Calculations on VIr2Zn (P4/mmm) with rev-vdW-DF2 yield a DOS within ~0.4 eV of EF of 0.739 states/eV per atom.

With LDA, we obtain for the (11-20) surface of CoAgCu5 (R3m) (6.5 Å film) a spin polarization ratio near the Fermi energy of -42.31 % and a maximum local spin moment of 1.775 μB.

With LDA (VWN), we obtain for Ba2Sr2SO3 (I4/mmm) (remark: doubtful) a hole effective mass mh* harmonically averaged over directions of 0.967 m0.

Calculations on In8Sn3 (C2/m) with r²SCAN+D3(BJ)-ATM (remark: doubtful: it includes the strain energy of another functional's geometry) yield a ΔEf of 0.1 eV atom⁻¹.

With PET-OMat-S (machine-learned potential), we obtain for the neutral point defect Al_{In} in In2Al2P3As (Fmm2) (32-atom cell, from the pure elements) an E_form of -0.7 eV.

Calculations on a freestanding sheet of Hf3Ti2Se8Te2 (Cm) (2 layers) with rev-vdW-DF2 (remark: doubtful) yield an E_vac − EF of 5.3 eV.

With LDA, we obtain for the (11-20) surface of MgCd3SeTe3 (P3m1) (9.0 Å film) (remark: doubtful: it includes the strain energy of another functional's geometry) a surface energy σ of 0.4 J/m2.

With r²SCAN+SOC, we obtain for Ti10VSb5 (C2) a DOS within ~0.4 eV of EF of 0.897 states/eV per atom.